Simulation summary

ScAg2Zn3 in P6/mmm / vdW-DF-C09 / heat of formation -0.20 eV atom⁻¹
A15 Nb3Pt / LDA / heat of formation -0.43 eV atom⁻¹
SrPb4Se4S in Immm / PBEsol / heat of formation -0.85 eV atom⁻¹
AlIn2AuO6 in P-1 / HSE06 / heat of formation -1.49 eV atom⁻¹
Cs4Au3Ag in Pmm2 / HSE06 / heat of formation -0.19 eV atom⁻¹
CsRb3H4Po4 in Imm2 / WC (remark: doubtful: it includes the strain energy of another functional's geometry) / heat of formation -0.53 eV atom⁻¹
SrNiSi in P4/nmm / PBEsol / heat of formation -0.54 eV atom⁻¹
TiV2CN2 in I4mm / PET-OMAD-S (machine-learned potential) / heat of formation -1.23 eV atom⁻¹
Rh3Sn in I4/mmm / WC / heat of formation -0.27 eV atom⁻¹
In2Bi in P63/mmc / HSE06 / heat of formation 0.01 eV atom⁻¹
TiNbMoIr in F-43m / r²SCAN / heat of formation -0.58 eV atom⁻¹
MoPtAl2 in P4/mmm / LDA / heat of formation -0.59 eV atom⁻¹
TaCo2Al in Fm-3m / RPA@PBEsol (remark: doubtful: it includes the strain energy of another functional's geometry) / heat of formation -0.41 eV atom⁻¹
SrZn2Bi2 in P-3m1 / LDA / heat of formation -0.32 eV atom⁻¹
SrPd in R-3m / PBEsol / heat of formation -0.44 eV atom⁻¹
Ti3Zn in Pm-3n / vdW-DF-C09 / heat of formation -0.17 eV atom⁻¹
Sn2ZrS4Te2 in P3m1 / r2SCAN+rVV10 / heat of formation -0.77 eV atom⁻¹
Al2CO in R-3m / vdW-DF / heat of formation -1.42 eV atom⁻¹
BaMg2Au2 in I4/mmm / rSCAN (remark: doubtful: it includes the strain energy of another functional's geometry) / heat of formation -0.65 eV atom⁻¹
TaRuAs in F-43m / PBEsol / heat of formation -0.42 eV atom⁻¹
Ta3Nb3MoW2Mn3 in Imm2 / PBEsol / heat of formation -0.10 eV atom⁻¹
Ag2PbCdCl6 in R3 / SOGGA (remark: doubtful: it includes the strain energy of another functional's geometry) / heat of formation -0.80 eV atom⁻¹
K2CaZrS4 in P2/m / LDA / heat of formation -1.85 eV atom⁻¹
YRu2Zn2C in P4/mmm / LDA (remark: doubtful: it includes the strain energy of another functional's geometry) / heat of formation -0.30 eV atom⁻¹